{"formula": "Si-H bond scission in Si(SiH3)2(OH)-H by OH⁻ and N(CH3)4⁺ in aqueous solution (model of silicon)", "case": "associative mechanism, not the lowest pathway located, 3 additional explicit waters, preformed etchant complex at 1 mol/L", "xc": "ωB97M-V/SMD//B3LYP-D4", "remark": "this method missed its lab check", "Gibbs energy barrier at 25 °C (largest rise from the reactants or any minimum reached first) [kJ/mol]": 64.8}
{"formula": "O vacancy near the amorphous Al2O3/β-Ga2O3(-201) interface", "case": "1.1 Å into β-Ga2O3 from interface 1, site bonded to 3 Ga", "xc": "DFT-HSE06", "remark": "one site in one model; not converged with the cell's size; this method missed its lab check", "transition level above valence band of β-Ga2O3 (+2/0) [eV]": 2.38, "transition level below conduction band of β-Ga2O3 (+2/0) [eV]": 1.82, "transition level above valence band of amorphous Al2O3 (+2/0) [eV]": 1.69, "transition level below conduction band of amorphous Al2O3 (+2/0) [eV]": 3.74}
{"formula": "amorphous 5:1:3 indium-gallium-zinc oxide", "case": "Zn atom (bonded to 4 O; 3.05 Å from the defect) at interstitial H (charge -1; as H on metal; nearest metals Zn at 1.7 Å, Zn at 1.9 Å, In at 2.3 Å, Ga at 2.4 Å and Zn at 3.1 Å)", "xc": "DFT-r2SCAN", "remark": "such values missed their lab check; a learned potential made the glass; usually not the lowest form at this charge", "quadrupole coupling C_Q of ⁶⁷Zn [MHz]": -20.6, "field-gradient asymmetry η": 0.47}
{"formula": "gaseous IrCl(CO)3", "case": "name: tricarbonylchloroiridium", "xc": "binary-encounter-Bethe (BEB) theory on G0W0 levels//ωB97X-D3(BJ)", "remark": "not checked against measurements", "electron-impact ionization rate coefficient (Maxwellian electrons, kT = 2 eV) [m³/s]": 5.8e-16, "electron-impact ionization rate coefficient (Maxwellian electrons, kT = 3 eV) [m³/s]": 4.3e-15, "electron-impact ionization rate coefficient (Maxwellian electrons, kT = 5 eV) [m³/s]": 2.6e-14, "electron-impact ionization rate coefficient (Maxwellian electrons, kT = 10 eV) [m³/s]": 1.3e-13}